DFT results

HSE06+rVV10 on r²SCAN+rVV10 geometries gives one Zr atom on a free-standing pristine MoS2 monolayer with the trigonal prismatic 1H structure (remark: the same calculation in r2SCAN+rVV10 missed its lab check) an energy relative to the free atom (at the transition state for passing through) of -1.19 eV. r²SCAN+rVV10 gives one Au adatom on 2% biaxially tensile-strained free-standing monolayer 1H-MoS2 with two S vacancies, one on each face, as near as they can be (remark: this method missed its lab check; the top is a crossing of two electronic states) an energy relative to the free atom (at the transition state for passing through) of -1.33 eV, an energy relative to bulk Au (at the transition state for passing through) of 2.49 eV and an energy relative to an adatom on the pristine sheet (at the transition state for passing through) of -0.27 eV. HSE06+rVV10 on r²SCAN+rVV10 geometries gives one Ti atom on a freestanding ML h-BN membrane with a tetra-vacancy (B site and its three nearest-neighbour sites empty) (remark: the same calculation in r2SCAN+rVV10 missed its lab check; the top is a crossing of two electronic states) an energy relative to the free atom (at the transition state for passing through) of -2.38 eV and an energy relative to an adatom on the pristine sheet (at the transition state for passing through) of -1.69 eV. r²SCAN+rVV10 predicts that single Ti atom on suspended single-layer 1H-MoS2 with one V_S in the top face (remark: this method missed its lab check; the top is a crossing of two electronic states) has an energy relative to the free atom (at the transition state for passing through) of -0.36 eV, an energy relative to bulk Ti (at the transition state for passing through) of 4.52 eV and an energy relative to an adatom on the pristine sheet (at the transition state for passing through) of 2.08 eV.